CCSD(T)//ωB97X-D3(BJ) predicts that the ionizing electron–Ni(C2H4)(CO)2 collision in the gas phase that yields the Ni(C2H4)(CO) cation, a neutral CO fragment and 2 free electrons (remark: not checked against measurements; some of this molecule's thresholds have a large triples correction) has a thermochemical threshold at 0 K of 9.03 eV.
CCSD(T)//ωB97X-D3(BJ) gives the gas-phase dissociative ionization e⁻ + InMe(Me-amd) → In(Me-amd) + CH3⁺ + 2 e⁻ (Me-amd: N,N'-dimethylacetamidinato) (remark: not checked against measurements) a thermochemical threshold at 0 K of 10.68 eV.
B2GP-PLYP-D3(BJ)//ωB97X-D3(BJ) gives the e⁻ + TiCl3(Me-amd) → TiCl3⁻ + Me-amd DEA reaction of the free molecule (Me-amd: N,N'-dimethylacetamidinato) (remark: not checked against measurements) a thermochemical threshold at 0 K of 1.93 eV.
PBE0-D3(BJ)//ωB97X-D3(BJ) predicts that the gas-phase dissociative ionization e⁻ + YH(tBu)2 → Y(tBu)2⁺ (rearranged) + H + 2 e⁻ (remark: not checked against measurements) has a thermochemical threshold at 0 K of 7.76 eV.
r2SCAN-D4//ωB97X-D3(BJ) gives the gas-phase dissociative ionization e⁻ + NiH(dmamp) → Ni(dmamp)⁺ + H + 2 e⁻ (dmamp: 1-dimethylamino-2-methyl-2-propoxo) (remark: not checked against measurements) a thermochemical threshold at 0 K of 9.09 eV.
PBE0-D3(BJ)//ωB97X-D3(BJ) predicts that the gas-phase dissociative electron attachment e⁻ + Se(NEt2)(OH) → Se(NEt2) + OH⁻ (remark: not checked against measurements) has a thermochemical threshold at 0 K of 0.89 eV.
B2GP-PLYP-D3(BJ)//ωB97X-D3(BJ) gives the gas-phase dissociative ionization e⁻ + Co(iPr-amd)2 → Co(iPr-amd)⁺ + iPr-amd + 2 e⁻ (iPr-amd: N,N'-diisopropylacetamidinato) (remark: not checked against measurements) a thermochemical threshold at 0 K of 10.25 eV.
B2GP-PLYP-D3(BJ)//ωB97X-D3(BJ) gives the gas-phase dissociative electron attachment e⁻ + Ru(acac)2(cod) → Ru(acac)2⁻ + cod (acac: acetylacetonato, cod: 1,5-cyclooctadiene) (remark: not checked against measurements) a thermochemical threshold at 0 K of 1.24 eV.
B2GP-PLYP-D3(BJ)//ωB97X-D3(BJ) predicts that the gas-phase electron-impact dissociative ionization WF5(NiPr2) + e⁻ → NiPr2⁺ (rearranged) + WF5 + 2e⁻ (remark: not checked against measurements) has a thermochemical threshold at 0 K of 7.92 eV.
CCSD(T)//ωB97X-D3(BJ) gives the gas-phase dissociative ionization e⁻ + ZnMe(iBu) → ZnMe + iBu⁺ (rearranged) + 2 e⁻ (remark: not checked against measurements) a thermochemical threshold at 0 K of 9.74 eV.
r2SCAN-D4//ωB97X-D3(BJ) predicts that the ionizing electron–Sb(NCO)3 collision in the gas phase that yields the Sb(NCO)2 cation, a neutral NCO fragment and 2 free electrons (remark: not checked against measurements) has a thermochemical threshold at 0 K of 11.25 eV.
PBE0-D3(BJ)//ωB97X-D3(BJ) gives the gas-phase dissociative ionization e⁻ + Hf(NMe2)3(SMe) → Hf(NMe2)2(SMe)⁺ + NMe2 + 2 e⁻ (remark: not checked against measurements) a thermochemical threshold at 0 K of 9.61 eV.
B2GP-PLYP-D3(BJ)//ωB97X-D3(BJ) gives the gas-phase dissociative ionization e⁻ + Pd(OH)(hfac) → Pd(OH)⁺ + hfac + 2 e⁻ (hfac: hexafluoroacetylacetonato) (remark: not checked against measurements) a thermochemical threshold at 0 K of 12.37 eV.
CCSD(T)//ωB97X-D3(BJ) predicts that the gas-phase ion-pair formation e⁻ + FeCp(NH2) → FeCp⁺ + NH2⁻ + e⁻ (remark: not checked against measurements) has a thermochemical threshold at 0 K of 9.68 eV.
B2GP-PLYP-D3(BJ)//ωB97X-D3(BJ) predicts that the gas-phase ion-pair formation e⁻ + MgCp2(OH2) → MgCp(OH2)⁺ + Cp⁻ + e⁻ (remark: not checked against measurements) has a thermochemical threshold at 0 K of 6.53 eV.
CCSD(T)//ωB97X-D3(BJ) gives the gas-phase dissociative electron attachment e⁻ + Hnacnac → CH3NHCCHC(CH3)NCH3⁻ + CH3 (parent molecule: N,N'-dimethyl-2,4-pentanediimine (enamine)) (remark: not checked against measurements) a thermochemical threshold at 0 K of 2.95 eV.
CCSD(T)//ωB97X-D3(BJ) predicts that the gas-phase dissociative ionization e⁻ + InMe3(NHMe2) → InMe2(NHMe2) + CH3⁺ + 2 e⁻ (remark: not checked against measurements) has a thermochemical threshold at 0 K of 12.67 eV.
PBE0-D3(BJ)//ωB97X-D3(BJ) predicts that the reaction PCl2(NiPr2)(g) + e⁻ → PCl(NiPr2)⁺(g) + Cl(g) + 2e⁻ (remark: not checked against measurements) has a thermochemical threshold at 0 K of 9.90 eV.
PBE0-D3(BJ)//ωB97X-D3(BJ) gives the gas-phase reaction e + Cr(CO)4(NH3) → CO⁺ + Cr(CO)3(NH3) + 2e (remark: not checked against measurements) a thermochemical threshold at 0 K of 15.61 eV.
r2SCAN-D4//ωB97X-D3(BJ) gives the gas-phase ion-pair formation e⁻ + Co(CO)(NO)(NMe3) → Co(NO)(NMe3)⁻ (as loosely held pieces) + CO⁺ + e⁻ (remark: not checked against measurements) a thermochemical threshold at 0 K of 16.19 eV.
CCSD(T)//ωB97X-D3(BJ) predicts that the gas-phase dissociative electron attachment e⁻ + SnH(OMe)3 → Sn(OMe)3 + H⁻ (remark: not checked against measurements) has a thermochemical threshold at 0 K of 2.33 eV.
B2GP-PLYP-D3(BJ)//ωB97X-D3(BJ) gives the gas-phase dissociative electron attachment e⁻ + BMe2(hfac) → BMe(hfac)⁻ + CH3 (hfac: hexafluoroacetylacetonato) (remark: not checked against measurements) a thermochemical threshold at 0 K of -0.14 eV.
B2GP-PLYP-D3(BJ)//ωB97X-D3(BJ) gives the gas-phase dissociative ionization e⁻ + Ti(tBu)(OMe)3 → Ti(OMe)3⁺ + tBu + 2 e⁻ (remark: not checked against measurements) a thermochemical threshold at 0 K of 8.63 eV.
ωB97M-V//ωB97X-D3(BJ) gives the gas-phase ion-pair formation e⁻ + Ti(CH2Ph)Cl3 → Ti(CH2Ph)Cl2⁺ (rearranged) + Cl⁻ + e⁻ (remark: not checked against measurements) a thermochemical threshold at 0 K of 6.97 eV.
CCSD(T)//ωB97X-D3(BJ) gives the gas-phase dissociative ionization e⁻ + SiMe3(NEtMe) → SiMe2(NEtMe)⁺ + CH3 + 2 e⁻ (remark: not checked against measurements) a thermochemical threshold at 0 K of 9.22 eV.
B2GP-PLYP-D3(BJ)//ωB97X-D3(BJ) gives the gas-phase dissociative ionization e⁻ + WCl5(OtBu) → WCl5⁺ + OtBu + 2 e⁻ (remark: not checked against measurements) a thermochemical threshold at 0 K of 11.79 eV.
PBE0-D3(BJ)//ωB97X-D3(BJ) predicts that the gas-phase ion-pair formation e⁻ + Hf(CF3)(NMe2)3 → Hf(CF3)(NMe2)2⁺ (rearranged) + NMe2⁻ + e⁻ (remark: not checked against measurements) has a thermochemical threshold at 0 K of 7.95 eV.
CCSD(T)//ωB97X-D3(BJ) predicts that the gas-phase ion-pair formation e⁻ + Si(NMe2)(OEt) → Si(OEt)⁻ + NMe2⁺ (rearranged) + e⁻ (remark: not checked against measurements) has a thermochemical threshold at 0 K of 9.30 eV.
ωB97M-V//ωB97X-D3(BJ) gives the gas-phase dissociative ionization e⁻ + AsMe2(NEtMe) → AsMe2 + NEtMe⁺ (rearranged) + 2 e⁻ (remark: not checked against measurements) a thermochemical threshold at 0 K of 7.57 eV.
r2SCAN-D4//ωB97X-D3(BJ) gives the gas-phase dissociative electron attachment e⁻ + LaCl2(NEt2) → LaCl2⁻ + NEt2 (remark: not checked against measurements) a thermochemical threshold at 0 K of 2.29 eV.
B2GP-PLYP-D3(BJ)//ωB97X-D3(BJ) predicts that the gas-phase dissociative ionization e⁻ + MoO(NMe2) → MoO + NMe2⁺ (rearranged) + 2 e⁻ (remark: not checked against measurements) has a thermochemical threshold at 0 K of 9.51 eV.
CCSD(T)//ωB97X-D3(BJ) predicts that the gas-phase dissociative ionization e⁻ + AlH(NMe2)2 → AlH(NMe2) + NMe2⁺ (rearranged) + 2 e⁻ (remark: not checked against measurements) has a thermochemical threshold at 0 K of 9.70 eV.